Sn2CGe (P63mc) by r²SCAN (remark: without LO-TO splitting) → highest Γ-point phonon frequency 549 cm-1
SiCl3 (R-3), under 6 GPa pressure by PET-OMAD-S+D3(BJ) (machine-learned potential) (remark: without LO-TO splitting) → highest Γ-point phonon frequency 654 cm-1
rock-salt HfC (Fm-3m), +1% biaxial strain in the (111) plane by GW (G₀W₀@PBE) → calculated bandgap energy 0.00 eV
MgZr2Ga (P4/mmm) by GGA-PBEsol → electrical resistivity at 300 K 28.4 μΩ·cm
Sr2MnO2Cl2 (I4/mmm), +1.6% uniaxial deformation along [001] by PBEsol+SOC → density of states within about 0.2 eV of the Fermi energy 0.303 states/eV per atom, highest spin moment of any atom 4.073 μ_B, largest magnitude of the atomic orbital moment μL 0.008 μ_B
ordered In0.4Ga0.4Al0.2Sb (I-4m2) by GGA-PBEsol → bulk modulus 48 GPa
RbAu3Si (R3m), biaxial ε∥ = +1%, (11-20) plane by r²SCAN (remark: doubtful: the gap is so narrow that the bands may be crossed or inverted) → calculated direct band gap 0.250 eV
hexagonal InFeO3 (P63/mmc) by HSE12s (remark: not the ground state) → highest spin moment of any atom 4.224 μ_B
CaLa2Te3 (P-3m1) by r²SCAN → E_form -1.85 eV per atom
ordered Cd0.8Zn0.2Te (I-4m2) by Stillinger-Weber (force field) → lowest optical-branch frequency at the BZ center (negative for an imaginary mode) 37.96 cm-1
NiAg4Sn (C2/m) by BEEF-vdW → E_form 0.08 eV per atom
Ta2ZnC (R-3m) by GGA-PBEsol → bulk modulus 197 GPa
Bi2WO6 (bismuth tungstate) (Aea2), under 6 GPa pressure by r²SCAN (remark: doubtful: two programs disagree under PBEsol) → calculated direct band gap 2.122 eV
RbHBrI (Pm) by r²SCAN → lowest optical-branch frequency at the BZ center (negative for an imaginary mode) 33.78 cm-1, mean electronic dielectric constant ε∞ 2.507, polarization-averaged long-wavelength refractive index 1.583
MgCd2S2Te (P3m1), at 6 GPa by HSE → cell volume per atom 25.1 Å³/atom
ordered TiS1.5Se0.5 (P-3m1), keeping the Hf2S3Se lattice by vdW-DF3-opt2 (remark: doubtful: the gap is so narrow that the bands may be crossed or inverted) → calculated direct band gap 0.288 eV